Computed values

Compound & Symmetry & Functional & Result \\
\hline
monoclinic Sr2Pd2Sn & C2/c & r2SCAN+rVV10 & volume 25.1 Å^3/atom \\
tetragonal ErPd5Si & P4/mmm & r2SCAN meta-GGA & D_calc 10.74 g/cm3; E_hull (compound itself excluded from the hull) -19 meV atom⁻¹; total density of states (TDOS) at EF 0.14 per eV per atom \\